Simulation summary

r2SCAN+rVV10 run on HfTiSe2Te2 (P3m1), +1% biaxial strain in the (0001) plane finished: lattice strain perpendicular to the (0001) planes = -0.646 %
PBEsol run on rhombohedral ordered Mg₀.₅Zn₀.₅O (R3m), +2% isotropic strain within the (0001) plane finished: lattice strain perpendicular to the (0001) planes = -1.482 %
r2SCAN run on rhombohedral Mg₄SnSe₂Te₃ (R3m), -1% isotropic strain within the (0001) plane finished: lattice strain perpendicular to the (0001) planes = 0.690 %
r2SCAN run on 10H-ZnS (P63mc), -1.6% biaxial strain in the (0001) plane finished: lattice strain perpendicular to the (0001) planes = 1.006 %
r2SCAN run on hexagonal Ni₂SnSb (P-6m2), +1.2% isotropic strain within the (0001) plane finished: lattice strain perpendicular to the (0001) planes = -1.043 %
HSE06 run on Li10N3Br (P-6m2), +1% biaxial strain in the (0001) plane finished: lattice strain perpendicular to the (0001) planes = -0.118 %
r2SCAN run on trigonal SnGeSi (P3m1), +2% isotropic strain within the (0001) plane finished: lattice strain perpendicular to the (0001) planes = -0.800 %
r2SCAN run on rhombohedral ordered Ga₀.₄Al₀.₆N (R3m), -2.4% isotropic strain within the (0001) plane finished: lattice strain perpendicular to the (0001) planes = 0.929 %
r2SCAN run on trigonal Ba₃SrNb₂O₉ (P-3m1), -1.2% isotropic strain within the (0001) plane finished: lattice strain perpendicular to the (0001) planes = 1.485 %
r2SCAN+D3(BJ) run on trigonal In₂Ga₆Se₇S (P3m1), +1% isotropic strain within the (0001) plane finished: lattice strain perpendicular to the (0001) planes = -0.595 %
HSE06 run on hexagonal Rb₂NaP (P6₃/mmc), -1.5% isotropic strain within the (0001) plane finished: lattice strain perpendicular to the (0001) planes = 2.119 %
r2SCAN run on rhombohedral MgInGaO₄ (R3m), -3% isotropic strain within the (0001) plane finished: lattice strain perpendicular to the (0001) planes = 2.880 %